DFT results

Q: What does DFT (r2SCAN) give for intermetallic VMnIrZn (F-43m, cubic)?
A: The density of states at the Fermi level is 0.68 per eV per atom.

Task: estimate the DFT (r2SCAN) result for TlSnS<sub>2</sub>O<sub>8</sub> (R-3, rhombohedral).
Answer: net magnetization 0.0 μB/atom